DFT results

compound & symmetry & measured & method & shear modulus [GPa] & Young's modulus [GPa] & Poisson ratio (ν) & mass density [g/cm³] & K [GPa] & universal anisotropy index A^U \\
\hline
trigonal SrCaN & P3m1, #156 & - & r2SCAN+rVV10 & 11.9 & 31.9 & 0.34 & 2.97 & 30.5 & 24 \\
hexagonal Zr$_{5}$CoSb$_{3}$ & P6$_{3}$/mcm, #193 & - & r2SCAN meta-GGA & 71.6 & 180 & 0.26 & 7.85 & 122 & 0.10 \\
cubic Pb & Fm$\bar{3}$m, #225 & shear modulus 5.59 GPa (fcc), Young's modulus 16 GPa, Poisson's ratio 0.44 (cast), density 11.34 g/cm³ (at STP), bulk modulus 42 GPa (adiabatic) & r2SCAN meta-GGA & 10.8 & 29.9 & 0.39 & 11 & 44.3 & 1.8 \\
Ti4VB6 & Cmmm & - & r2SCAN meta-GGA & 210 & 484 & 0.15 & 4.75 & 231 & 0.14 \\
ZrNiGe2 & P4/nmm & - & r2SCAN meta-GGA & 81.1 & 202 & 0.25 & 7.58 & 132 & 0.44 \\
tetragonal SrNiPtGe$_{2}$ & I$\bar{4}$m2, #119 & - & r2SCAN meta-GGA & 32.5 & 86.0 & 0.32 & 8.53 & 80.0 & 1.0 \\
TiPdCu4 & F-43m & - & r2SCAN meta-GGA & 70.6 & 186 & 0.32 & 8.89 & 172 & 0.00 \\
hexagonal Mo$_{5}$N$_{6}$ & P6$_{3}$/mcm, #193 & - & r2SCAN meta-GGA & 220 & 538 & 0.22 & 8.17 & 323 & 0.09 \\
AuAlS2 & Pccm & - & r2SCAN+rVV10 & 17.8 & 44.5 & 0.25 & 5.42 & 20.7 & 3.5 \\
hexagonal Ta$_{2}$BP & P6$_{3}$/mmc, #194 & - & r2SCAN meta-GGA & 161 & 392 & 0.22 & 12 & 231 & 0.40 \\
tetragonal HfSb$_{2}$ & P4/nmm, #129 & - & r2SCAN meta-GGA & 36.7 & 97.4 & 0.33 & 9.65 & 93.3 & 2.1 \\
SiAsSe & Pnna & - & r2SCAN+rVV10 & 19.5 & 47.9 & 0.23 & 4.10 & 23.3 & 3.6 \\
Cs2Cu3SnF12 & R-3m & - & r2SCAN meta-GGA & 19.4 & 50.0 & 0.29 & 4.48 & 38.5 & 0.38 \\
orthorhombic Ba$_{4}$AlSi$_{3}$ & Pmm2, #25 & - & r2SCAN meta-GGA & 19.8 & 49.1 & 0.24 & 4.13 & 30.8 & 1.1 \\
trigonal NiPd$_{7}$Pt$_{4}$ & P$\bar{3}$m1, #164 & - & r2SCAN meta-GGA & 62.8 & 171 & 0.36 & 14.8 & 209 & 1.0 \\
orthorhombic Ca$_{2}$ZnHfS$_{5}$ & Cmc2$_{1}$, #36 & - & r2SCAN meta-GGA & 29.9 & 73.9 & 0.24 & 4.18 & 43.1 & 0.81 \\
9R-BaRuO$_{3}$ & R$\bar{3}$m, #166 & - & r2SCAN meta-GGA & 51.5 & 134 & 0.30 & 6.88 & 114 & 0.58 \\
Sr3AgN & Pm-3m, #221 & - & r2SCAN+rVV10 & 23.6 & 59.7 & 0.26 & 4.56 & 42.1 & 0.39 \\
tetragonal Sc$_{3}$Mg$_{2}$Cu & P4/mmm, #123 & - & r2SCAN meta-GGA & 30.7 & 78.5 & 0.28 & 3.20 & 57.7 & 2.9 \\
cubic Ba$_{12}$Au$_{6}$In & Im$\bar{3}$, #204 & - & r2SCAN meta-GGA & 7.7 & 19.8 & 0.29 & 6.27 & 16.1 & 0.80 \\
orthorhombic AgMnPdO$_{4}$ & Imma, #74 & - & r2SCAN+U & 30.3 & 85.0 & 0.40 & 6.52 & 147 & 1.5 \\
cubic Cu$_{3}$TiTe$_{4}$ & P$\bar{4}$3m, #215 & - & r2SCAN+rVV10 & 15.1 & 39.7 & 0.31 & 6.18 & 35.0 & 0.02 \\
tetragonal PdPtAuAl & P4mm, #99 & - & r2SCAN meta-GGA & 51.6 & 141 & 0.37 & 14.3 & 181 & 0.24 \\
orthorhombic AgPdSbO$_{4}$ & Imma, #74 & - & r2SCAN meta-GGA & 27.8 & 77.4 & 0.39 & 7.00 & 115 & 6.6 \\
rhombohedral HgP$_{2}$ & R3m, #160 & - & r2SCAN+rVV10 & 17.7 & 45.3 & 0.28 & 6.40 & 27.9 & 12 \\
rhombohedral SnP$_{3}$ & R$\bar{3}$m, #166 & density 4.1 g/cm³ (273 K) & r2SCAN meta-GGA & 29.0 & 72.4 & 0.25 & 4.13 & 43.5 & 2.0 \\
Pd6SnSb2 & P-62m & - & r2SCAN meta-GGA & 36.6 & 101 & 0.38 & 10.7 & 135 & 0.35 \\
rhombohedral AgNi$_{6}$S$_{8}$ & R$\bar{3}$, #148 & - & r2SCAN meta-GGA & 20.9 & 56.0 & 0.34 & 4.89 & 55.2 & 2.9 \\
monoclinic La$_{2}$NiZn & P2$_{1}$/m, #11 & - & r2SCAN meta-GGA & 10.6 & 29.2 & 0.37 & 6.57 & 36.6 & 1.6 \\
triclinic CuPtF$_{6}$ & P$\bar{1}$, #2 & - & r2SCAN meta-GGA & 20.2 & 52.9 & 0.31 & 6.40 & 42.3 & 4.0 \\
tetragonal Pt$_{9}$InSn$_{2}$ & P4/mmm, #123 & - & r2SCAN meta-GGA & 71.7 & 194 & 0.35 & 18 & 222 & 0.15 \\
YCuSi & P63/mmc & - & r2SCAN meta-GGA & 61.5 & 153 & 0.25 & 5.37 & 97.5 & 0.70 \\